Simulation summary

We ran r2SCAN+rVV10 on Ru(0001) with one in four surface atoms substituted by Ti (remark: the added element's arrangement is assumed) and found that its ε_d (surface-layer Ru, E_F = 0) is -1.41 eV and its ε_d (surface-layer Ti, E_F = 0) is 1.00 eV.